Simulation summary

r2SCAN gives an O atom (bonded to 1 In, 2 Ga and 1 Zn; 3.80 Å from the defect) at an O vacancy holding one H (charge +1; as H on metal; the missing O was bonded to 1 In, 1 Ga and 1 Zn; nearest metals In at 1.9 Å, Ga at 2.3 Å, Zn at 2.4 Å, In at 2.8 Å and In at 3.4 Å) in amorphous-phase InGaZnO₄ (remark: such values missed their lab check; a learned potential made the glass) a C_Q(¹⁷O) of -2.36 MHz and an electric field gradient asymmetry parameter of 0.59.